- protolytic elimination of HCl from NiCl₂ + CH₃CH₂OH to form Ni(CH₃CH₂O)Cl in the gas phase: ωB97X-D3(BJ) Ni-O distance (new bond in the first product) 1.70 Å, Ni-O Mayer bond order (new bond in the first product) 1.09, Hirshfeld charge on the Ni in the first product 0.40 e, H-Cl distance (new bond in the second product) 1.28 Å, H-Cl Mayer bond order (new bond in the second product) 0.99